DFT results

| compound | symmetry | case | method | ΔH_f [eV atom⁻¹] |
|---|---|---|---|---|
| Cu₅V₂O₁₀ | P2₁/c, No. 14 | - | r²SCAN | -1.48 |
| ScGe₀.₂₃₃Ga₀.₇₆₇ | Cmcm, No. 63 | configurationally random alloy | r²SCAN | -0.74 |
| (Ag₀.₃₆₆₅Cu₀.₆₃₃₅)₂ZnSnS₄ | I4̄2m, No. 121 | configurationally random alloy | r²SCAN | -0.53 |
| stannous pyrophosphate | C2/c, No. 15 | - | r2SCAN+rVV10 | -2.06 |